Calculated properties

CuHgTlTe3 (space group Cm) / DFT (LDA) / formation energy per atom -0.1 eV per atom
MgY2Ag (space group P4/mmm) / PET-OMat-S (machine-learned potential) / formation energy per atom -0.2 eV per atom
Sr3HfGeO7 (space group I4mm) / revTPSS (remark: doubtful: it includes the strain energy of another functional's geometry) / formation energy per atom -2.9 eV per atom
ordered Sc0.625Ga0.375N (space group Cmm2) / DFT-HSE06 / formation energy per atom -1.3 eV per atom
RbBrF (space group I4/mmm) / DFT-PBEsol / formation energy per atom -1.9 eV per atom
AgNbN2 (space group R-3m) / DFT-r2SCAN / formation energy per atom -0.5 eV per atom
ScTiNi (space group Pnma) / r²SCAN+rVV10 / formation energy per atom -0.4 eV per atom
TaWCo2 (space group P21/m) / SCAN+rVV10 (remark: doubtful: it includes the strain energy of another functional's geometry) / formation energy per atom 0.1 eV per atom